First-principles data

## InGaZnO4 in a low-density amorphous state at 5.24 g/cm³, O atom (bonded to 2 In and 1 Ga at 1.82 to 2.17 Å), melt-quench model no. 2, without defects
LAK on r²SCAN geometries results
remark: such values missed their lab check; a learned potential made the glass
¹⁷O NMR quadrupolar coupling parameter C_Q: 4.94 MHz